Simulation summary

formula  symmetry  system  theory  remark  result
HfO2(-111) (monoclinic, clean surface)  -  I atom (bonded to Hf, and to 2 Hf of the surface) of intact adsorbed HfI4, at a coverage of 0.76/nm²  PBEsol ΔSCF on r²SCAN+rVV10 geometries  not checked against measurements  I 3d5/2 XPS chemical shift referenced to the I atom bonded to Hf in the free HfI4 molecule -1.61 eV
clean (2×2) adatom-reconstructed Si(111) surface, with rest atoms, after uptake of 15.6 F atoms/nm²  -  reaction F(g) → F(surface), 1.53 nm^2 surface supercell  rev-vdW-DF2//r²SCAN+rVV10  r2SCAN+rVV10 missed its lab check on metals; a rebuilt layer, which a real surface needn't reach  average ΔE of reaction over the coverage range from zero to the present coverage -5.39 eV
Hf(NH)Br3 adsorbed on HfN(100) exposing both Hf and N atoms  -  -  rev-vdW-DF2  -  shortest adsorbate-to-substrate Hf–N bond distance 2.11 angstrom; shortest Hf-Hf bond length at the adsorbate/surface interface 3.07 angstrom; shortest adsorbate-to-substrate Br–Hf bond distance 2.78 angstrom; shortest adsorbate-to-substrate N–Hf bond distance 2.12 angstrom; longest Hf-Br bond length in the adsorbate 2.77 angstrom; internal Hf-N bond length of the adsorbate 1.98 angstrom
short-circuited V(001)/PbZr0.5Ti0.5O3(001)/V(001) capacitor with a tetragonal P4mm film  -  17 cation planes thick, ending in (Zr,Ti)O2, ordered alloy, bcc V strained to fit the film, abrupt single-domain model  PBEsol with a finer k-mesh on r²SCAN+rVV10 geometries  the same calculation in r2SCAN+rVV10 missed its lab check; the electrode is strained by up to 5.3%; carriers spilled into the film in r2SCAN+rVV10, so barriers and fields reflect a pinned band edge, not the interface; electrons in the film probably pin an interface's barrier; includes any change in the interface's bonding  change in electron Schottky barrier height on polarization reversal (P away from minus toward the electrode) 0.23 eV
a-InGaZnO (In:Ga:Zn = 2:1:2)  -  Zn atom (bonded to 3 O; to 4 O without the defect; 1.77 Å from the defect) at an O vacancy with one H 3.5 Å away (charge -1; as H on metal; the missing O was bonded to 2 In and 1 Zn; the metals nearest to the vacant site are In at 1.6 Å, Zn at 1.7 Å, Zn at 1.8 Å, In at 3.6 Å and Zn at 4.0 Å)  LAK on r²SCAN geometries  such values missed their lab check; a learned potential made the glass; metals trap two of the electrons, and in HSE06 such forms are almost never as stable as charge +1  ⁶⁷Zn quadrupole coupling C_Q (eQV_zz/h) 10.9 MHz
hydroxylated α-Al2O3(0001) surface with 15.3 bridging OH groups per nm²  -  band of the antisymmetric C-H stretch of CH3 bonded to C (2 modes per cell) at the reacting site after the step O-H* + Ru(EtCp)2 → O-Ru(EtCp)* + EtCpH, supercell cross-section 1.4 nm²  DFT-PBEsol  the product may have lower forms  average length of the stretching bonds 1.104 angstrom
Si3H8(ads) → SiH3SiH2(ads) + SiH3(ads) on TaSi2(10-12) (Si termination, F precoverage 15.7 nm⁻²)  -  cell cross-section 1.53 nm^2  rev-vdW-DF2  this method missed its lab check on clean surfaces' barriers; the layer has a lower arrangement that the search missed; the surface itself rearranges; counts from the reactant's rearranged layer; the search may have missed a lower arrangement of the layer; may include a further rebuilding of the surface; no saddle, and the path may rise further  E_max of the proposed path vs. gas-phase reactant 2.14 eV
alpha-GaN  -  Sc_Ga-Li_Ga complex, total magnetic moment 3 μB for q = +1 and 2 μB for q = 0  HISS  the same atoms are lower as another defect; the spin is unsure; this method missed its lab check  (+/0) defect level above the top of the valence band 0.42 eV; (+/0) defect level below the bottom of the conduction band 3.64 eV
bond-breaking step RuOF4* → RuF4* + O* on fluorine-precovered ruthenium (0001), 11.8 F nm⁻²  -  cell cross-section 1.02 nm^2  r²SCAN+rVV10//rev-vdW-DF2  the same calculation in rev-vdW-DF2 missed its lab check on clean surfaces' barriers; it binds differently on the clean surface  E_TS(covered) − E_TS(clean), both relative to the gas phase 5.48 eV
HfSi2  Cmcm  C49-type, c < a < b, shear on the (010) plane in the [100] direction, all other stresses relaxed  DFT-r2SCAN  -  τ_true(γ = 1.4%) 1.66 GPa; τ_true(γ = 3.5%) 4.09 GPa; τ_true(γ = 7%) 7.89 GPa; τ_true(γ = 10.5%) 11.1 GPa; τ_true(γ = 14%) 13.6 GPa; τ_true(γ = 17.5%) 15.2 GPa
amorphous SiO2 with 4.1 F/nm²  -  etch step (*O)SiF3 + CF3(g) → *OCF3 + SiF3(g) (CF3• breaking the last Si-O back bond, from the O side; once the site has reacted with 1 HF), four-coordinate silicon site, initial bond distances 1.56, 1.56 and 1.57 Å to fluorine and 1.60 Å to oxygen, 1.45 nm² cell  RPBE//r²SCAN+rVV10  r2SCAN+rVV10 missed its lab check on barriers; one patch of a glass that a learned potential made; one site of one small amorphous model; semilocal DFT tends to lower or remove radicals' barriers; the surface is metastable, as it has a lower form  intrinsic barrier from the adsorbed state 2.22 eV; energy of the transition state relative to the isolated reactants 2.51 eV; backward barrier from the adsorbed product state 0.52 eV
rutile GeO2 with 1.9 substitutions per nm² (2 Br for one O) on its originally clean (110) facet  -  reaction O(surface) + 2 HBr(g) → 2 Br(surface) + H2O(g), 1.07 nm^2 surface supercell  HSE06//r²SCAN+rVV10  not checked against measurements; sensitive to the slab's thickness  average ΔE of reaction over the coverage range from zero to the present coverage -0.90 eV; interval-averaged reaction energy (coverage from 0.9/nm² to the current coverage) -0.86 eV
self-trapped holes (a peroxide at charge +2) in amorphous In-Zn oxide (In:Zn = 5:1)  -  averaged over VBM sites  DFT-r2SCAN  a learned potential made the glass; not checked against measurements, and a related check on crystals missed  (2+/0) defect level below the bottom of the conduction band 0.83 eV; (2+/0) defect level above the top of the valence band 0.08 eV
(111) face of bare aluminum  -  ordered monolayer of the thiol C6H5F9S (R-SH → RS* + ½ H2, R = 1H,1H,2H,2H-perfluorohexyl), 2.42 molecules/nm², 1 per cell  rev-vdW-DF2  -  total number of gauche linkages in the tails 0 per cell; average number of molecule–surface bonds 2 per molecule; average S(molecule)–Al(surface) bond distance 2.45 angstrom
bare (0001) face of beta-Si3N4  -  C atom (bonded to N and 3 C; C-N 1.50 Å, C-C 1.53 Å) of intact adsorbed W(NtBu)2(NMe2)2, at a coverage of 0.67/nm²  r²SCAN ΔSCF on r²SCAN+rVV10 geometries  its lab check passed, but had no case like this; the surface is metastable, as it has a lower form; partly dissociated, with a bond stretched by over 18%  E_B(C 1s) (adsorbate-free surface E_vac = 0, calibrated to one experimental line) 291.45 eV
clean diamond(100)-(2×1) surface with symmetric dimers  -  surface C atom (bonded to 3 C, and to Cl of the adsorbate; 0.1 Å above the adsorbate-free surface's top heavy atom) beside reacted BCl3 (split into BCl2 (on C) and Cl (on C)), at a coverage of 0.99/nm²  PBEsol ΔSCF on r²SCAN+rVV10 geometries  its lab check passed, but had no case like this; other products may be lower  E_B(C 1s) (adsorbate-free surface E_vac = 0, calibrated to one experimental line) 291.97 eV; C 1s CLS relative to the substrate component 0.91 eV
amorphous In-Ga-O with In:Ga = 1:5  -  O atom (neighbours Ga at 1.86 Å (which has 4 O), Ga at 1.93 Å (4 O), Ga at 1.94 Å (4 O); 2.1 Å from the defect) at an O vacancy (charge +2; the missing O was bonded to 3 Ga; nearest metals Ga at 2.0 Å, Ga at 2.2 Å, Ga at 2.3 Å, Ga at 3.2 Å and Ga at 3.9 Å), broadened by 1 eV, energy scale aligned to the experimental peak of ZnO  r²SCAN with half a core hole  not checked against measurements; a learned potential made the glass  σ_peak (O K-edge absorption, 1st of 2 peaks) 1.08 Mb; cross section at the 2nd of 2 maxima in the O K-edge NEXAFS 0.47 Mb
hydroxylated monoclinic ZrO2(-111) surface (4.5 bridging OH/nm²)  -  C atom (in C16H41HfN4; bonded to 3 H and C; one of 8 alike) of reacted Hf(NEt2)4 (turned into C16H41HfN4 (with H from the slab, on O)), at a coverage of 0.56/nm²  PBEsol ΔSCF on r²SCAN+rVV10 geometries  not checked against measurements; other products may be lower  core-level C 1s binding-energy shift (relative to C bonded to 3 H and C in gaseous Hf(NEt2)4) -0.32 eV
reaction MoF5(g) + SiHCl3(g) → Mo(SiCl3)F4(g) + HF(g)  -  -  PW6B95-D3(BJ)//ωB97X-D3(BJ) (ωB97X-V for some structures)  not checked against measurements  enthalpy of the doublet transition state relative to the separated reactants at 298 K 141.3 kJ mol⁻¹
aqueous [WO2(C2H4O2)(OH)(H2O)]⁻  -  distorted octahedral, singlet, ligand bound by 2 alcohol O; ligand, in any protonation state: ethylene glycol  B3LYP-D4/C-PCM with no outer waters  -  bond distance d(O–H) for the H with the most positive atomic charge 0.970 angstrom; vibrational ZPE 280.0 kJ mol⁻¹; ligancy of W 6
pristine bixbyite In2O3(111)  -  etch step Br2(g) → Br (on 1 O) + Br (on 2 In) (Br2 breaking its Br-Br bond), supercell cross-section 1.78 nm²  r²SCAN+rVV10  so low a frequency is only rough  lower bound on the imaginary frequency of the transition state 59 1/cm
Ga vacancy near the interface of coherently strained In0.5Ga0.5As on InP(001)  -  depth 2.3 Å in In0.5Ga0.5As from interface 1, 4 As nearest neighbours  HISS  one site in one model; the defect moves or rebonds away from this site; not converged with the cell's size; the same calculation in HSE06 missed its lab check  +3/+1 trap level above the In0.5Ga0.5As valence band edge 0.04 eV; +1/-2 trap level above the In0.5Ga0.5As valence band edge 0.66 eV
a-Ga2O3 with interstitial Cl  -  charge -1, as a chloride ion, with Cl bonded to Ga at 2.37 Å, Ga at 2.46 Å  DFT-r2SCAN  a learned potential made the glass  largest harmonic vibrational wavenumber with only the defect atoms free to move 264 1/cm; Bader charge of that Cl -0.67 e
TS3, NH3-assisted Si-O hydrolysis of Si(OSiH3)3-OH (SiO2 cluster), aq.  -  3 further explicit waters, etchant at 1 mol/L, associative path; at this point: H transfer  ωB97M-V/SMD//B3LYP-D4  -  Si–O(leaving group) Wiberg bond index 0.41; IAO atomic charge at the Si centre 1.86 e; q_IAO(leaving O) -0.74 e
Si-Si bond cleavage in Si(SiH3)2F-SiH3 (a cluster model of silicon) by NH2O⁻ in aqueous solution  -  plus 3 explicit H2O, etchant conc. 1 M, proceeding associatively  r²SCAN-D4/SMD//B3LYP-D4  this method missed its lab check; rough, as its top isn't a saddle  Gibbs free energy barrier at 25 °C (largest rise from the reactants or any preceding minimum, including off-path minima) 64.4 kJ mol⁻¹; log10 of the Eyring rate constant per bond (s⁻¹) at 25 °C and 1 M etchant 1.5
nitrogen- and hydrogen-codoped monoclinic HfO2, space group P21/c, with N on 1.56% and H on 1.56% of anion sites  -  relaxed lattice, Hf32O62NH simulation cell  r²SCAN+rVV10  -  mean Bader net atomic charge on hafnium 2.71 e; mean Bader net atomic charge on oxygen -1.36 e; mean Bader net atomic charge on hydrogen -0.63 e; mean Bader net atomic charge on nitrogen -1.77 e
Si dangling bond bonded to two Si atoms and one Ge atom near the SiO2/strained Si0.5Ge0.5(001) interface, Si0.5Ge0.5 at the in-plane lattice constant of Si  -  0.8 Å into the Si0.5Ge0.5 from interface 2, total charge +1, reaction: Si-H + H in a bond of the channel → bare Si + H2  DFT-HSE06  one path at one site in one model; the H2 is bound to the site; this method missed its lab check  backward barrier 0.35 eV
AlCl3 adsorbed on Al-terminated RuAl(100) precovered with 2.5 (EtCp) per nm²  -  cell cross-section 1.61 nm^2  rev-vdW-DF2  this method missed its lab check on clean surfaces; the search may have missed a lower arrangement of the layer; the clean surface's cell may differ in width  adsorption energy relative to that on the clean surface (positive = destabilized) 0.80 eV
an O vacancy in amorphous In-Ga-Zn oxide (In:Ga:Zn = 4:1:1)  -  174-atom sample no. 3  HISS  a learned potential made the glass; not checked against measurements  macroscopic migration barrier, highest saddle on the easiest long-range path minus deepest-site energy, q = +2 1.39 eV
migration of the F atom deeper into Rh at its (110) surface  -  F areal density 1.6 nm⁻², initial state: most stable surface site, final state: most stable subsurface site no deeper than 2.15 Å  BEEF-vdW + harmonic transition-state theory on rescaled rev-vdW-DF2 geometries and vibrations  not checked against measurements; the saddle leads to a state with a displaced host atom  log₁₀[k(200 °C)/s⁻¹] -34.0; log₁₀[k(300 °C)/s⁻¹] -25.9; log₁₀[k(400 °C)/s⁻¹] -20.2
MoO2(acetylacetonate)2 adsorbed on Mo(110) with an Al precoverage of 14.3 nm⁻²  -  1.75 nm² cell, acac: acetylacetonate  r²SCAN+rVV10//rev-vdW-DF2  the same calculation in rev-vdW-DF2 missed its lab check on clean surfaces; an adsorbed state may be short-lived  adsorption energy relative to that on the clean surface (positive = destabilized) 0.67 eV
V_N–O complex near the interface of SiO2 with Si3N4  -  within non-crystalline SiO2, 1.1 Å from interface no. 1  TASK  one site in one model; the same calculation in HSE06 missed its lab check  ε(+1/0) − E_VBM, a-Si3N4 2.06 eV; ε(0/-1) − E_VBM, a-Si3N4 2.46 eV